{"compound": "clean molybdenum (110) surface", "system": "reaction Hf(NMe2)4 → Hf(NMe2)3* + NMe2* (Hf(NMe2)4 = tetrakis(dimethylamido)hafnium) at a full inhibitor layer of butanal (bound by butanal → C4H7O* + ½ H2; 5.9 per nm²), less one molecule per cell,, 1.54 nm² cell, gas at 10 Pa", "method": "transition-state theory on r²SCAN+rVV10", "remark": "not checked against measurements; from a constrained structure, not a true saddle; with estimated vibrations", "lg(A/s⁻¹) for the forward reaction of the adsorbed reactant, T = 250 °C": 9.0, "log k (base 10, k in s⁻¹) for the surface reaction from the adsorbed state at 250 °C": -36.3}
{"compound": "the reactant complex of the gas-phase insertion Co(tmeda)Cl2 + SiCl2 → Co(SiCl3)(tmeda)Cl", "system": "quartet; tmeda: tetramethylethylenediamine", "method": "PW6B95-D3(BJ)//ωB97X-D3(BJ)", "remark": "not checked against measurements", "H − H(separated reactants) at 298 K [kJ mol⁻¹]": -89.8}
{"compound": "O-vacancy defect near the interface of an amorphous HfO2 film on amorphous InGa3Zn2O8", "system": "2.5 Å into the amorphous InGa3Zn2O8 from interface 1, total charge +1, reaction: H in the O vacancy → the vacancy + H on a nearby anion", "method": "HISS + transition-state theory with a kT/h prefactor", "remark": "one path at one site in one model; not checked against measurements", "base-10 logarithm of the zero-point-corrected forward rate in s⁻¹ at 125 °C": 1.1, "base-10 logarithm of the zero-point-corrected forward rate in s⁻¹ at 400 °C": 6.2, "log10 of the backward rate constant in s⁻¹, including ZPE correction, at 125 °C": 4.3, "log10 of the backward rate constant in s⁻¹, including ZPE correction, at 400 °C": 8.1}
{"compound": "CH2C(CH2)OH/Ni(111) adsorption system", "method": "RPBE//rev-vdW-DF2", "remark": "the same calculation in rev-vdW-DF2 missed its lab check", "formation energy relative to CH4(g), H2O(g) and H2(g) [eV]": 4.26}
{"compound": "gas-phase reaction RuO4 + SiF(OSiH3)3 → RuO3(OSi(OSiH3)3)F", "system": "second reactant: a molecular model of a fluoride; surface modeled: silica", "method": "PBE0-D3(BJ)//ωB97X-D3(BJ)", "remark": "not checked against measurements; the saddle lies below the product; a lower saddle may exist", "enthalpy of the singlet transition state relative to the separated reactants at 298 K [kJ mol⁻¹]": 132.7}
{"compound": "O-doped GaN (P63mc, 6.25% of N sites substituted, 2.7×10²¹ cm⁻³)", "system": "periodic array of neutral dopants, at the undoped r2SCAN lattice, no spin-orbit coupling", "method": "HSE06 on r²SCAN geometries", "remark": "this method missed its lab check", "rigid-band blue shift of the absorption edge of the undoped host at the same electron density [eV]": 2.235, "rigid-band conductivity effective mass of the pure host at the same free-electron density [mₑ]": 0.613, "rigid-band unscreened plasma energy of the pristine host at equal electron density [eV]": 2.49}
{"compound": "free-standing (001) slab of polar orthorhombic (Pca21) ZrO2 with 6 cation layers", "system": "polar axis c, with 2 × (OH⁻ added on the positive face and H⁺ added on the negative face) per 27 Å² cell, faces named by its polarization as cut", "method": "PBEsol on r²SCAN+rVV10 geometries", "remark": "not checked against measurements", "ΔE_bulk of the parent phase relative to the m-phase (P21/c) [meV per cation]": 52.3}
{"compound": "α-quartz silicon(IV) oxide", "system": "vacancy on the Si sublattice, charge -3, spin 1/2, about C1 symmetry, nucleus: Si with 4 O at 1.61 to 1.62 Å, part of the defect, 3.88 Å from the atom with the most spin", "method": "PBEsol on HSE06 geometries", "remark": "HSE06, which gave the structure, may spread the hole too far", "N↑ − N↓ in the atom's Voronoi cell [electrons]": 0.000}
{"compound": "adsorbed CH2NH species on the N-terminated (10-11) facet of ε-phase TaN", "method": "RPBE//rev-vdW-DF2", "remark": "the same calculation in rev-vdW-DF2 missed its lab check on binding energies", "harmonic Gibbs free energy of adsorption at 10 Pa and 200 °C [eV]": -1.09, "harmonic Gibbs free energy of adsorption at 10 Pa and 300 °C [eV]": -0.81, "harmonic Gibbs free energy of adsorption at 10 Pa and 400 °C [eV]": -0.54}
{"compound": "gas-phase reaction PtO2 → PtO + O", "method": "a collision-limit estimate on ωB97M-V//PBE0-D3(BJ) with Lindemann falloff", "remark": "not checked against measurements", "log10 of the upper-bound first-order rate constant (s⁻¹) at 300 °C under 100 Pa of N2": -26.7}
{"compound": "lanthanum-doped Hf0.5Zr0.5O2, monoclinic P21/c polymorph, 6.25% cation-site substitution, 1.56% of O sites vacant as compensation", "system": "clamped to the polar phase's (001) plane at -3% biaxial strain, in its own lowest orientation, one quasi-random Hf15Zr15La2O63 cell", "method": "DFT-PBEsol", "remark": "not checked against measurements", "total energy relative to the ferroelectric orthorhombic (Pca2_1) film [meV per formula unit]": -15.4}
{"compound": "c-boron nitride", "system": "nitrogen–boron divacancy, charge -1, spin 1/2, about Cs symmetry, nucleus: N with 4 B at 1.56 to 1.59 Å, 2.45 Å from the atom with the most spin, mean of 2 alike", "method": "hybrid DFT (HSE06)", "principal component of A(¹⁴N) with the smallest absolute value [MHz]": 5.03, "¹⁴N HFC principal value Aii (second largest in magnitude) [MHz]": 5.09, "largest-magnitude principal value of the ¹⁴N hyperfine tensor [MHz]": 12.4, "core-polarization contribution to the ¹⁴N isotropic hyperfine coupling constant [MHz]": -2.20}